Relaxed structures from a DFT study of an ordered monolayer of the carboxylic acid C19H38O2 (R-COOH → RCOO* + H*, R = octadecyl, H* on a surface anion) on bare β-Ga2O3(010)

They can include metastable forms, forms that only their symmetry keeps from distorting, and reference structures, such as a clean host or a free molecule. Many lattices were held, and may come from another functional. Learned potentials proposed many of the starting structures, and made any amorphous part.

A slab (38 C, 24 Ga, 76 H and 40 O atoms), relaxed in rev-vdW-DF2 with the first 20 atoms held:
178
Lattice="2.8843 11.8541 0 -5.7975 0 0 0 0 54" pbc="T T F"
O -4.342 0.069 1.014
O -4.298 3.641 1.036
O -1.664 3.983 1
O -1.263 7.878 1
O 1.372 8.219 1.036
O 1.416 11.791 1.014
Ga -4.383 1.8 1.404
Ga -0.049 4.481 1.366
Ga -2.877 7.38 1.366
Ga 1.456 10.06 1.404
Ga -1.458 0.983 2.488
Ga -2.792 4.064 2.471
Ga -0.135 7.796 2.471
Ga -1.469 10.877 2.488
O 0.099 5.854 2.574
O -3.025 6.006 2.574
O 0.068 2.008 2.723
O -2.979 2.07 2.684
O 0.053 9.79 2.684
O -2.995 9.852 2.723
O -1.494 0.041 4.149
O -1.634 4.063 4.129
O -1.315 7.792 4.071
O 1.3 7.976 4.119
O -1.431 11.846 4.145
O -4.233 3.875 4.17
Ga -0.002 4.911 4.224
Ga -2.936 6.941 4.196
Ga -4.478 1.905 4.272
Ga 1.546 9.975 4.275
Ga -0.119 7.839 5.565
Ga -1.465 1.015 5.718
O -3.028 2.071 5.742
Ga -2.799 4.04 5.681
O -3.006 5.942 5.73
O 0.115 9.798 5.682
Ga -1.441 10.826 5.697
O 0.132 1.94 5.809
O 0.027 5.916 5.763
O -3.044 9.923 5.762
O -1.384 7.885 7.094
O 1.326 7.995 7.135
O -1.483 0.003 7.306
Ga -4.435 1.871 7.328
O -4.298 3.9 7.288
O -1.635 4.113 7.314
Ga -2.938 6.954 7.283
O -1.385 11.795 7.313
Ga -0.021 4.994 7.405
Ga 1.668 9.945 7.41
Ga -0.105 7.843 8.451
O -3.046 2.101 8.677
Ga -2.909 4.023 8.738
Ga -1.6 1.036 8.826
O 0.048 1.878 8.845
O 0.117 9.624 8.818
Ga -1.434 10.66 8.804
O -3.122 5.991 8.879
O 0.097 6.103 8.925
O -2.972 9.773 8.861
H -4.12 6.07 9.119
H 0.345 2.469 9.582
O -4.429 3.841 10.291
O -1.669 0.123 10.49
O -0.986 11.416 10.559
O -2.256 3.938 10.678
C 0.198 11.421 11.042
C -3.459 3.842 11.123
H 2.187 9.802 11.375
H 0.938 8.664 11.899
C 1.486 9.577 12.197
C 0.486 10.751 12.358
H -1.329 2.25 12.628
C -3.759 3.782 12.595
H -1.843 8.351 12.585
H -4.383 2.884 12.758
H -4.43 4.64 12.791
H -0.457 10.425 12.822
H 0.953 11.511 13.006
H -1.863 4.603 13.197
H -3.025 7.243 13.291
C -2.552 3.804 13.523
C -2.514 8.212 13.455
C 2.257 9.347 13.498
C -1.789 2.482 13.607
H -2.505 1.666 13.826
H -3.011 10.286 13.751
H -5.22 0.993 13.875
H 0.053 7.156 13.934
H 1.549 9.165 14.331
H -0.041 3.375 14.506
H -2.9 4.074 14.536
C -0.722 2.525 14.7
H -1.13 6.068 14.669
C -1.689 8.158 14.745
C 0.098 1.245 14.843
C -0.637 7.05 14.795
H -1.188 9.136 14.891
H -0.578 0.398 15.075
H -0.44 11.66 15.181
H -3.881 6.06 15.304
H -2.375 8.044 15.609
H -3.957 2.197 15.697
H -1.209 2.749 15.669
C -4.636 1.355 15.935
H 0.73 4.958 16.018
C -3.815 0.083 16.135
C 0.165 7.045 16.098
C 1.221 5.941 16.159
H 0.656 8.028 16.234
H -1.609 11.097 16.382
H 1.449 10.526 16.492
H -2.036 4.921 16.652
H -5.126 1.627 16.89
H -2.081 1.063 16.979
H -0.531 6.934 16.954
C -2.757 0.221 17.228
H -3.228 3.828 17.371
C 0.954 10.81 17.443
C -2.727 4.807 17.51
C -3.775 5.921 17.462
H -3.276 6.899 17.602
H 0.279 9.969 17.695
H -2.466 9.403 17.813
H -0.206 3.745 17.97
H -3.25 0.502 18.18
H 1.327 5.809 18.317
H 2.686 11.797 18.283
C 2.01 10.958 18.537
H -1.393 2.679 18.733
C -0.878 3.654 18.846
C -1.914 4.779 18.804
C -2.962 9.692 18.762
H -1.401 5.752 18.936
H -3.641 8.855 19.017
H -0.589 8.284 19.141
H -4.146 2.572 19.3
H 1.514 11.245 19.485
H -1.23 10.678 19.605
H -2.6 4.678 19.668
C -1.909 9.841 19.859
H -5.344 1.532 20.081
C -0.04 3.641 20.125
C -1.089 8.573 20.088
C -4.818 2.502 20.179
H 0.488 4.609 20.224
H -1.771 7.737 20.337
H 1.279 7.162 20.457
H -2.294 1.417 20.639
H -2.406 10.131 20.806
H 0.645 9.548 20.941
H -0.713 3.573 21.003
C -0.037 8.713 21.189
C 0.776 7.438 21.406
H -3.483 0.391 21.455
C -2.958 1.364 21.525
C -3.978 2.5 21.458
H -3.449 3.468 21.546
H 0.088 6.601 21.637
H -2.678 6.005 21.739
H -0.402 0.298 21.974
H -0.536 9 22.136
H -4.65 2.441 22.336
H -3.287 8.388 22.292
C 1.823 7.548 22.515
C -3.167 6.263 22.698
C -1.077 0.255 22.845
C -2.105 1.386 22.795
H 1.312 11.124 22.833
H -1.589 2.363 22.868
H -3.861 5.431 22.918
H 1.324 7.808 23.468
H -1.398 7.171 23.601
H -2.768 1.327 23.678
H -0.455 0.308 23.753
C -2.112 6.354 23.8
H -1.536 5.419 23.888
H -2.579 6.553 24.779

A slab (38 C, 24 Ga, 76 H and 40 O atoms), relaxed in rev-vdW-DF2 with the first 20 atoms held:
178
Lattice="2.8843 11.8541 0 -5.7975 0 0 0 0 54" pbc="T T F"
O -4.342 0.069 1.014
O -4.298 3.641 1.036
O -1.664 3.983 1
O -1.263 7.878 1
O 1.372 8.219 1.036
O 1.416 11.791 1.014
Ga -4.383 1.8 1.404
Ga -0.049 4.481 1.366
Ga -2.877 7.38 1.366
Ga 1.456 10.06 1.404
Ga -1.458 0.983 2.488
Ga -2.792 4.064 2.471
Ga -0.135 7.796 2.471
Ga -1.469 10.877 2.488
O 0.099 5.854 2.574
O -3.025 6.006 2.574
O 0.068 2.008 2.723
O -2.979 2.07 2.684
O 0.053 9.79 2.684
O -2.995 9.852 2.723
O -4.224 3.885 4.12
O -1.611 4.074 4.071
O -1.303 7.803 4.113
O -1.43 11.819 4.142
O -1.495 0.015 4.155
Ga 0.012 4.919 4.195
Ga -2.932 6.948 4.223
O 1.303 7.988 4.175
Ga -4.47 1.886 4.276
Ga 1.557 9.958 4.281
Ga -2.802 4.025 5.568
Ga -1.479 1.027 5.72
O -3.033 2.062 5.685
O 0.095 5.929 5.723
Ga -0.149 7.825 5.66
Ga -1.447 10.832 5.698
O 0.12 1.942 5.76
O -2.952 5.951 5.764
O 0.118 9.78 5.756
O -3.046 9.913 5.812
O -4.237 3.874 7.128
O -1.541 3.996 7.089
O -4.286 0.016 7.262
O -1.511 0.056 7.341
Ga 0.022 4.906 7.271
O -1.293 7.776 7.259
Ga -4.568 1.924 7.395
Ga -2.889 6.857 7.414
O 1.403 7.97 7.388
Ga 1.56 9.976 7.363
Ga -2.812 4.018 8.459
Ga -0.084 7.859 8.745
O 0.197 9.761 8.742
Ga -1.453 1.208 8.836
O 0.074 2.116 8.835
O -3.009 2.234 8.81
Ga -1.238 10.86 8.777
O -3.044 5.755 8.93
O 0.152 5.883 8.86
O -2.903 10.046 8.867
H 1.132 5.799 9.137
H -2.929 9.301 9.509
O -1.517 7.983 10.182
O -1.117 11.791 10.41
O -1.799 0.451 10.621
O 0.564 7.664 10.839
C -2.965 0.251 11.096
C -0.673 7.706 11.127
H -2.904 6.37 11.587
H -1.647 5.267 12.181
H -1.73 10.642 12.295
C -2.202 6.195 12.418
C -1.217 7.379 12.487
C -3.223 0.402 12.577
H -3.826 1.327 12.667
H 1.122 5.04 12.818
H -1.767 8.264 12.848
H -2.273 0.57 13.106
C -1.142 11.062 13.128
H -0.384 7.181 13.18
H -3.484 3.934 13.52
H -0.439 10.273 13.45
H 2.305 9.839 13.627
C -4.004 4.898 13.688
C -2.98 6.034 13.722
H -5.652 0.373 13.945
H -3.51 6.984 13.934
H -0.751 3.806 14.133
C -2.123 11.381 14.257
H -2.283 5.875 14.569
C -2.993 10.16 14.565
H 0.444 2.725 14.862
H 0.45 8.774 14.923
H -2.339 9.317 14.861
C -0.066 3.699 14.997
C 0.968 4.824 14.973
H 0.453 5.792 15.128
H -1.589 11.713 15.168
H 1.064 11.183 15.363
H -2.618 2.662 15.493
C 1.742 10.353 15.646
H -4.147 4.706 15.839
C 0.924 9.08 15.877
H 1.61 8.253 16.146
H -1.424 1.58 16.228
H -1.442 7.643 16.199
C -0.877 3.674 16.293
C -1.924 2.562 16.352
H -1.378 4.653 16.429
H 2.223 10.66 16.594
H -0.836 10.041 16.696
H -4.477 1.564 16.872
C -0.15 9.211 16.954
H -0.186 3.568 17.153
C -0.961 7.929 17.155
H -0.275 7.097 17.408
H -3.336 6.495 17.499
H -3.285 0.473 17.591
C -3.778 1.456 17.724
C -2.726 2.562 17.655
H -3.218 3.546 17.781
H 0.324 9.498 17.913
H -2.711 8.89 17.992
H -0.527 0.465 18.227
C -2.028 8.055 18.242
H -2.03 2.459 18.512
C -2.844 6.779 18.451
H -2.161 5.943 18.7
H 0.582 5.355 18.822
H -2.257 11.216 18.943
C -4.575 1.449 19.029
C -5.632 0.346 19.083
H -5.064 2.433 19.166
H -1.543 8.338 19.197
H 1.215 7.753 19.297
C -3.901 6.916 19.547
H 0.508 11.182 19.568
C 1.076 5.646 19.771
H -3.88 1.334 19.884
H -4.04 4.81 20.026
H -1.309 4.238 20.164
H 1.696 10.093 20.296
C -0.64 0.33 20.382
C 1.196 11.073 20.43
H -1.138 1.31 20.516
H -3.406 7.203 20.495
H -0.662 6.625 20.61
C 0.022 5.793 20.868
H -1.338 10.027 20.903
C -0.795 4.522 21.105
H 0.05 0.22 21.241
H -0.111 3.685 21.342
H -3.158 3.11 21.51
H -0.145 8.957 21.651
C 0.38 11.056 21.723
H -3.015 0.177 21.845
H 0.519 6.091 21.813
C -0.656 9.932 21.771
H -2.508 5.508 21.984
C -1.83 4.665 22.221
H -3.217 8.873 22.24
C -2.66 3.403 22.456
H 1.065 10.962 22.589
H -1.988 2.563 22.72
H -5.062 1.997 22.849
H -2.024 7.799 23.006
C -2.514 8.784 23.085
C -1.482 9.912 23.058
H -1.316 4.944 23.162
H -1.993 10.886 23.179
H -4.385 4.409 23.282
C -3.718 3.568 23.549
C -4.547 2.304 23.776
H -0.802 9.816 23.925
H -3.105 8.791 24.014
H -3.91 1.463 24.094
H -3.222 3.862 24.493
H 0.482 2.455 24.551

A slab (38 C, 24 Ga, 76 H and 40 O atoms), relaxed in rev-vdW-DF2 with the first 20 atoms held:
178
Lattice="2.8843 11.8541 0 -5.7975 0 0 0 0 54" pbc="T T F"
O -4.342 0.069 1.014
O -4.298 3.641 1.036
O -1.664 3.983 1
O -1.263 7.878 1
O 1.372 8.219 1.036
O 1.416 11.791 1.014
Ga -4.383 1.8 1.404
Ga -0.049 4.481 1.366
Ga -2.877 7.38 1.366
Ga 1.456 10.06 1.404
Ga -1.458 0.983 2.488
Ga -2.792 4.064 2.471
Ga -0.135 7.796 2.471
Ga -1.469 10.877 2.488
O 0.099 5.854 2.574
O -3.025 6.006 2.574
O 0.068 2.008 2.723
O -2.979 2.07 2.684
O 0.053 9.79 2.684
O -2.995 9.852 2.723
O -1.496 0.017 4.14
O -4.232 3.88 4.127
O -1.613 4.065 4.072
O -1.303 7.803 4.105
Ga 0.007 4.924 4.202
Ga -2.932 6.949 4.219
O 1.301 7.991 4.174
O -1.433 11.814 4.154
Ga -4.474 1.881 4.274
Ga 1.556 9.962 4.276
Ga -2.805 4.022 5.571
Ga -1.476 1.028 5.695
O -3.043 2.048 5.697
O 0.054 5.926 5.741
Ga -0.152 7.833 5.654
Ga -1.461 10.849 5.735
O 0.137 1.912 5.774
O -2.972 5.945 5.752
O 0.109 9.803 5.751
O -3.063 9.935 5.818
O -4.238 3.882 7.132
O -1.546 3.922 7.081
O -1.392 7.876 7.197
O -1.527 0.063 7.311
Ga -0.004 4.872 7.274
O 1.318 7.973 7.313
Ga 1.509 9.978 7.341
O -1.388 11.837 7.341
Ga -4.522 1.913 7.397
Ga -2.955 6.88 7.389
Ga -2.836 4.078 8.463
Ga -1.435 1.276 8.741
Ga -0.204 7.827 8.655
O 0.118 2.122 8.841
O -2.995 2.279 8.839
O 0.169 5.94 8.783
O 0.166 9.7 8.797
O -2.832 5.821 8.892
O -2.945 9.989 8.867
Ga -1.273 10.828 8.883
H -0.19 5.648 9.715
H 2.342 10.003 9.702
O -1.23 7.829 10.323
O -1.813 0.256 10.364
O -1.152 11.743 10.552
C -2.925 0.377 10.985
O -0.882 5.7 11.033
C -1.543 6.772 11.024
H 1.739 8.287 10.951
H -4.763 2.114 11.57
H -3.397 5.999 11.614
H -3.384 3.192 11.842
C -2.761 6.85 11.919
C -3.588 8.132 11.941
H -2.937 9.007 12.124
H -0.249 9.509 12.212
C -2.979 1.098 12.295
C -3.924 2.321 12.258
H -1.957 1.377 12.596
H 0.478 7.172 12.804
H -0.406 3.654 12.888
H -2.412 6.605 12.938
H -3.376 0.382 13.033
C 1.125 8.043 13.02
C 0.26 9.295 13.172
H 0.914 10.164 13.388
H 0.854 4.737 13.464
H -2.113 10.707 13.57
C -4.46 2.627 13.656
C 0.341 3.783 13.694
H -4.962 1.716 14.038
H 1.611 7.823 13.99
H -1.451 8.301 14.05
H -2.155 4.808 14.247
C -0.783 9.151 14.287
H -3.62 2.827 14.352
C -1.627 10.405 14.521
H -0.959 11.24 14.807
H -0.968 5.96 14.879
H 1.811 11.832 14.873
C -0.376 3.885 15.041
C -1.442 4.977 15.077
H -0.273 8.877 15.23
H -0.851 2.91 15.271
H -3.382 9.424 15.334
H -3.974 5.985 15.569
C -2.698 10.251 15.603
H 0.363 4.06 15.848
C 2.29 11.53 15.827
H 0.094 0.502 16.093
H -2.958 1.121 16.171
H -2.793 7.117 16.243
C -2.213 5.038 16.395
C -3.277 6.136 16.417
H -2.694 4.058 16.582
H -2.216 9.951 16.554
H 0.532 10.571 16.656
H -0.03 7.139 16.886
C 1.219 11.401 16.912
C -2.473 0.828 17.124
H -1.505 5.196 17.232
H -1.785 1.657 17.38
H -4.841 2.269 17.484
H 1.145 8.267 17.578
C -4.073 6.186 17.72
C 0.661 7.284 17.74
H 1.242 5.204 17.893
H 1.701 11.111 17.867
H -1.34 11.722 17.963
C -3.538 0.7 18.215
H -1.893 8.292 18.219
C -4.349 1.977 18.433
H -3.377 6.336 18.569
H -3.663 2.808 18.687
H -0.927 3.406 18.826
H -0.712 9.406 18.923
C -0.143 7.321 19.04
C -1.201 8.423 19.074
H -3.05 0.41 19.166
H -0.631 6.339 19.196
H -0.296 1.01 19.279
C 0.393 1.84 19.531
H 2.053 9.446 19.559
C -0.417 3.116 19.767
H 0.55 7.455 19.893
H 0.272 3.948 20.007
H -2.758 4.555 20.174
H -2.553 10.541 20.272
C -2.006 8.45 20.374
C -3.053 9.563 20.417
H -4.908 1.544 20.476
H -2.504 7.472 20.516
H -2.143 2.145 20.638
C -1.455 2.978 20.881
H 0.218 10.616 20.89
C -2.269 4.251 21.121
H -1.313 8.564 21.23
H -1.585 5.079 21.39
H 1.15 5.696 21.508
H 1.41 11.69 21.633
C 1.936 9.593 21.715
H -0.946 2.686 21.822
C 0.9 10.715 21.757
H -4.017 3.274 21.934
H 1.427 8.619 21.852
C -3.334 4.1 22.208
H -1.662 11.775 22.227
C -4.14 5.379 22.435
H -3.171 9.698 22.574
H -3.487 6.208 22.755
H -3.353 0.996 22.99
C 0.075 10.739 23.045
C -3.842 0.011 23.07
H -2.849 3.793 23.153
H 0.884 5.243 23.208
H -0.432 9.764 23.169
H 0.757 10.838 23.91
H -4.431 0.005 24.001

A slab (19 C, 24 Ga, 38 H and 38 O atoms), relaxed in rev-vdW-DF2 with the first 20 atoms held:
119
Lattice="2.8843 11.8541 0 -5.7975 0 0 0 0 54" pbc="T T F"
O -4.342 0.069 1.014
O -4.298 3.641 1.036
O -1.664 3.983 1
O -1.263 7.878 1
O 1.372 8.219 1.036
O 1.416 11.791 1.014
Ga -4.383 1.8 1.404
Ga -0.049 4.481 1.366
Ga -2.877 7.38 1.366
Ga 1.456 10.06 1.404
Ga -1.458 0.983 2.488
Ga -2.792 4.064 2.471
Ga -0.135 7.796 2.471
Ga -1.469 10.877 2.488
O 0.099 5.854 2.574
O -3.025 6.006 2.574
O 0.068 2.008 2.723
O -2.979 2.07 2.684
O 0.053 9.79 2.684
O -2.995 9.852 2.723
O -1.501 0.023 4.141
O -4.237 3.873 4.147
O -1.618 4.059 4.081
O -1.33 7.816 4.075
Ga 0.002 4.921 4.221
Ga -2.946 6.94 4.216
O 1.292 7.994 4.151
O -1.427 11.823 4.152
Ga -4.481 1.887 4.286
Ga 1.558 9.971 4.262
Ga -2.801 4.016 5.595
Ga -0.165 7.837 5.586
Ga -1.488 1.014 5.708
O -3.048 2.047 5.725
O -2.978 5.937 5.744
O 0.037 5.939 5.749
O 0.112 9.809 5.743
Ga -1.454 10.867 5.735
O 0.136 1.874 5.8
O -3.056 9.957 5.795
O -1.552 3.965 7.116
O -1.4 7.93 7.138
O -4.288 3.895 7.173
O 1.373 7.99 7.209
O -1.559 0.027 7.324
Ga 1.521 9.961 7.306
Ga -4.555 1.921 7.44
Ga -0.019 4.967 7.378
Ga -2.911 6.868 7.378
O -1.398 11.806 7.372
Ga -2.861 4.119 8.477
Ga -0.077 7.726 8.473
Ga -1.501 1.258 8.752
O -3.028 2.298 8.847
O 0.083 2.032 8.886
O -2.922 5.869 8.916
O -0.002 5.987 8.905
O 0.107 9.554 8.878
O -3.003 9.893 8.896
Ga -1.317 10.73 8.866
H 2.229 10.108 9.669
O -1.9 0.13 10.298
O -1.224 11.601 10.567
C -2.978 0.186 10.994
H -4.771 2.522 11.028
H -3.882 4.842 11.227
H -0.576 4.751 11.157
H 0.336 6.999 11.442
H -2.278 2.707 11.526
H -2.156 6.859 11.857
C -4.399 2.872 12.008
C -4.439 4.401 12.078
C -0.056 4.98 12.105
H -1.265 9.144 12.158
C -2.994 2.336 12.282
C -0.069 6.491 12.339
C -2.912 0.792 12.355
C -1.451 7.042 12.691
H -1.943 0.501 12.787
H -5.087 2.46 12.776
H -0.628 4.487 12.918
H -3.729 0.402 12.977
H -3.905 4.733 12.992
C -1.442 8.528 13.063
H -3.597 8.8 13.104
H 0.627 6.731 13.167
H -2.638 2.723 13.252
H -2.633 11.088 13.276
H -1.844 6.467 13.555
H -0.585 8.725 13.738
C -2.725 8.986 13.761
C -2.705 10.456 14.183
H 0.956 10.684 14.405
H -0.67 1.116 14.482
H -2.879 8.354 14.657
H -1.787 10.652 14.773
C 1.87 10.894 14.993
H -3.102 0.806 15.121
H -4.29 2.862 15.178
H -1.781 3.073 15.24
H 0.106 4.932 15.176
C -0.981 0.526 15.369
H -3.206 5.143 15.397
H 1.056 7.262 15.474
C -2.324 1.071 15.862
H 1.785 10.277 15.908
H -0.195 0.703 16.126
C -2.343 2.591 16.065
C -3.758 3.171 16.1
C 0.559 5.244 16.136
C -3.812 4.696 16.21
H -0.563 7.12 16.196
C 0.477 6.764 16.268
H -2.62 0.561 16.797
H -4.324 2.722 16.938
H -0.052 4.77 16.927
H -1.799 2.858 16.99
H -3.338 5.019 17.157
H 0.883 7.101 17.237

A slab (19 C, 24 Ga, 38 H and 38 O atoms), relaxed in rev-vdW-DF2 with the first 20 atoms held:
119
Lattice="2.8843 11.8541 0 -5.7975 0 0 0 0 54" pbc="T T F"
O -4.342 0.069 1.014
O -4.298 3.641 1.036
O -1.664 3.983 1
O -1.263 7.878 1
O 1.372 8.219 1.036
O 1.416 11.791 1.014
Ga -4.383 1.8 1.404
Ga -0.049 4.481 1.366
Ga -2.877 7.38 1.366
Ga 1.456 10.06 1.404
Ga -1.458 0.983 2.488
Ga -2.792 4.064 2.471
Ga -0.135 7.796 2.471
Ga -1.469 10.877 2.488
O 0.099 5.854 2.574
O -3.025 6.006 2.574
O 0.068 2.008 2.723
O -2.979 2.07 2.684
O 0.053 9.79 2.684
O -2.995 9.852 2.723
O -1.501 0.026 4.143
O -4.24 3.868 4.145
O -1.618 4.055 4.078
O -1.33 7.821 4.073
Ga 0.001 4.919 4.219
Ga -2.947 6.945 4.211
O 1.292 7.999 4.15
O -1.43 11.817 4.159
Ga -4.479 1.881 4.287
Ga 1.558 9.975 4.263
Ga -2.805 4.016 5.588
Ga -0.165 7.842 5.585
Ga -1.484 1.012 5.713
O -3.046 2.041 5.724
O -2.979 5.939 5.736
O 0.037 5.943 5.741
O 0.108 9.818 5.747
O 0.146 1.859 5.811
O -3.065 9.96 5.802
Ga -1.462 10.872 5.755
O -1.548 3.971 7.1
O -1.404 7.93 7.132
O -4.285 3.901 7.156
O 1.354 7.988 7.198
O -1.549 0.032 7.336
Ga 1.5 9.963 7.308
Ga -4.534 1.914 7.444
Ga -0.016 4.967 7.365
Ga -2.921 6.881 7.363
O -1.401 11.783 7.412
Ga -2.857 4.142 8.455
Ga -0.087 7.711 8.472
Ga -1.473 1.275 8.751
O -3.007 2.316 8.791
O 0.108 2.053 8.904
O -2.924 5.887 8.904
O -0.007 5.972 8.903
O 0.09 9.531 8.894
O -3.032 9.848 8.893
Ga -1.346 10.687 8.907
H 2.196 10.001 9.678
O -2.12 0.161 10.232
O -1.41 11.653 10.566
C -3.229 0.488 10.796
H -4.096 2.316 11.146
H -0.279 4.371 11.112
H -1.316 2.214 11.167
H -2.783 4.342 11.171
H -1.389 6.577 11.283
H 1.125 6.537 11.368
C -3.359 1.688 11.685
H 0.195 8.83 11.669
C -2.054 2.443 11.954
C -2.193 3.965 12.032
C -0.819 4.64 12.04
C -0.859 6.162 12.162
H -3.14 8.663 12.173
C 0.543 6.766 12.282
H -3.872 1.371 12.607
C 0.55 8.273 12.56
H 1.673 10.918 12.6
H -1.597 2.07 12.887
H -0.223 4.226 12.881
H -2.77 4.259 12.93
C 1.923 8.797 12.993
H 1.072 6.257 13.114
H -1.455 6.446 13.052
H -0.179 8.492 13.365
H -1.747 10.584 13.364
C 1.911 10.255 13.455
H 0.036 0.946 13.675
H -3.509 8.164 13.825
C -2.571 10.714 14.092
H 1.091 10.389 14.189
H -4.579 2.851 14.446
C -5.502 0.318 14.55
H -3.352 0.588 14.5
H -2.132 2.697 14.985
H -3.409 4.925 15.007
H -2.331 10.057 14.951
C -4.202 0.847 15.162
H -0.9 4.827 15.186
H -2.08 7.051 15.248
H -0.534 0.455 15.271
C -4.228 2.364 15.378
H 0.456 6.978 15.368
C -2.876 2.968 15.759
C -2.913 4.492 15.899
C -1.528 5.124 16.049
H -3.997 0.331 16.119
H -4.984 2.616 16.147
C -1.558 6.651 16.138
C -0.163 7.27 16.232
H -0.206 8.371 16.257
H -2.511 2.516 16.701
H -3.548 4.772 16.761
H -1.026 4.712 16.946
H -2.166 6.957 17.01
H 0.361 6.933 17.142

A slab (19 C, 24 Ga, 38 H and 38 O atoms), relaxed in rev-vdW-DF2 with the first 20 atoms held:
119
Lattice="2.8843 11.8541 0 -5.7975 0 0 0 0 54" pbc="T T F"
O -4.342 0.069 1.014
O -4.298 3.641 1.036
O -1.664 3.983 1
O -1.263 7.878 1
O 1.372 8.219 1.036
O 1.416 11.791 1.014
Ga -4.383 1.8 1.404
Ga -0.049 4.481 1.366
Ga -2.877 7.38 1.366
Ga 1.456 10.06 1.404
Ga -1.458 0.983 2.488
Ga -2.792 4.064 2.471
Ga -0.135 7.796 2.471
Ga -1.469 10.877 2.488
O 0.099 5.854 2.574
O -3.025 6.006 2.574
O 0.068 2.008 2.723
O -2.979 2.07 2.684
O 0.053 9.79 2.684
O -2.995 9.852 2.723
O -1.501 0.022 4.138
O -4.238 3.873 4.146
O -1.618 4.059 4.081
O -1.331 7.816 4.074
Ga 0.002 4.92 4.221
Ga -2.947 6.938 4.217
O 1.292 7.994 4.152
O -1.427 11.822 4.154
Ga -4.48 1.887 4.287
Ga 1.56 9.97 4.262
Ga -2.801 4.014 5.594
Ga -0.167 7.838 5.585
Ga -1.487 1.016 5.702
O -3.046 2.048 5.721
O -2.979 5.935 5.745
O 0.035 5.939 5.748
O 0.111 9.81 5.744
Ga -1.454 10.869 5.74
O 0.138 1.873 5.803
O -3.057 9.957 5.795
O -1.554 3.962 7.118
O -1.402 7.928 7.136
O -4.292 3.894 7.172
O 1.371 7.992 7.21
O -1.558 0.029 7.316
Ga 1.516 9.963 7.303
Ga -4.559 1.92 7.449
Ga -0.022 4.967 7.376
Ga -2.914 6.869 7.379
O -1.398 11.804 7.38
Ga -2.866 4.121 8.476
Ga -0.079 7.728 8.472
Ga -1.502 1.266 8.736
O -3.033 2.297 8.841
O 0.084 2.027 8.9
O -2.918 5.87 8.917
O 0.002 5.988 8.9
O 0.097 9.553 8.879
O -3.012 9.891 8.897
Ga -1.327 10.73 8.879
H 2.214 10.101 9.667
O -1.936 0.102 10.252
O -1.248 11.608 10.583
C -2.991 0.201 10.971
H -2.092 3.086 11.076
H -0.851 5.569 11.135
H -4.191 5.66 11.336
H 0.302 3.33 11.367
H 0.715 7.936 11.518
H -0.78 1.096 12.131
C -1.705 3.054 12.112
C -0.39 5.261 12.091
C -0.336 3.735 12.178
C 0.997 5.892 12.228
C -2.901 0.787 12.349
H -2.688 7.79 12.275
H -3.825 1.363 12.531
C 0.976 7.407 12.458
C -1.636 1.607 12.605
H 2.172 10.069 12.59
H -2.439 3.614 12.724
H -1.043 5.637 12.904
C -3.498 7.937 13.016
H -0.067 11.77 13.032
H 0.153 3.457 13.136
H -4.288 5.424 13.094
H 0.169 7.65 13.179
C 2.254 9.397 13.469
H -1.435 1.617 13.689
H -1.407 9.673 13.722
H -5.418 0.055 13.898
H -3.226 7.313 13.889
H 1.334 9.556 14.067
C -2.335 9.813 14.314
H -4.362 1.884 14.778
C -2.425 11.263 14.788
H -3.181 3.832 15.099
H -1.881 5.941 15.086
H -0.291 11.471 15.101
H -2.248 9.133 15.183
H 0.63 5.904 15.359
H 2.442 11.4 15.373
H -0.726 3.745 15.553
C -1.231 11.767 15.606
H -1.987 1.622 15.706
C -4.136 1.436 15.767
H -0.063 7.433 15.949
C -2.806 3.579 16.111
C -1.424 5.723 16.068
C -0.029 6.346 16.125
C -2.832 2.056 16.274
C -1.422 4.208 16.28
H -4.976 1.734 16.422
H -1.206 11.271 16.594
H -3.518 4.044 16.819
H -2.08 6.198 16.822
H 0.444 6.178 17.107
H -2.657 1.782 17.331
H -1.018 3.972 17.284

A slab (24 Ga and 36 O atoms), relaxed in rev-vdW-DF2 with the first 20 atoms held:
60
Lattice="2.8843 11.8541 0 -5.7975 0 0 0 0 54" pbc="T T F"
O -4.342 0.069 1.014
O -4.298 3.641 1.036
O -1.664 3.983 1
O -1.263 7.878 1
O 1.372 8.219 1.036
O 1.416 11.791 1.014
Ga -4.383 1.8 1.404
Ga -0.049 4.481 1.366
Ga -2.877 7.38 1.366
Ga 1.456 10.06 1.404
Ga -1.458 0.983 2.488
Ga -2.792 4.064 2.471
Ga -0.135 7.796 2.471
Ga -1.469 10.877 2.488
O 0.099 5.854 2.574
O -3.025 6.006 2.574
O 0.068 2.008 2.723
O -2.979 2.07 2.684
O 0.053 9.79 2.684
O -2.995 9.852 2.723
O -1.505 0.011 4.122
O -1.619 4.061 4.096
O -1.308 7.8 4.096
O -1.424 11.849 4.122
O -4.234 3.882 4.161
Ga 0.001 4.932 4.227
Ga -2.928 6.929 4.227
O 1.307 7.978 4.161
Ga -4.485 1.908 4.281
Ga 1.558 9.953 4.28
Ga -2.791 4.02 5.62
Ga -0.135 7.841 5.622
Ga -1.48 1.006 5.665
O -3.045 2.048 5.733
O 0.117 9.814 5.734
Ga -1.449 10.855 5.666
O 0.138 1.881 5.8
O -2.961 5.936 5.772
O 0.03 5.924 5.772
O -3.065 9.978 5.799
O -4.279 3.864 7.206
O -1.54 3.902 7.171
O -1.389 7.957 7.172
O 1.349 7.995 7.204
O -1.57 0.082 7.308
O -1.36 11.777 7.31
Ga -4.483 1.867 7.415
Ga -0.016 4.952 7.396
Ga -2.914 6.907 7.396
Ga 1.556 9.992 7.413
Ga -2.881 4.139 8.522
Ga -0.049 7.72 8.523
Ga -1.416 1.446 8.556
Ga -1.511 10.412 8.558
O 0.211 1.946 8.931
O -2.979 2.287 8.904
O -2.918 5.887 8.913
O 0.001 5.972 8.913
O 0.051 9.572 8.906
O -3.14 9.913 8.93
